r²SCAN with the RPA's correction run on CsCl-type LiPd, neutral Pd vacancy finished: RPA-corrected palladium vacancy formation energy = 1.09 eV
r²SCAN with the RPA's correction run on LaPd3Be2 [P6/mmm], neutral Pd vacancy finished: RPA-corrected palladium vacancy formation energy = 2.79 eV